At the PBEsol level, a (100)-cut slab of IrO2 (around 11 angstroms thick, outermost oxygen swapped out for sulfur) shows a work function of 5.40 eV.
At the PBE level, HfZrMo3W [R3m] shows a density of 11.20 g/cm³, a mean distance to the nearest neighbour of 2.838 Å, a lattice constant a of 5.362 Å, a lattice constant c of 13.24 Å, a mean distance from W to its 6 nearest neighbours of 2.696 Å and a mean distance from Mo to its 6 nearest neighbours of 2.686 Å.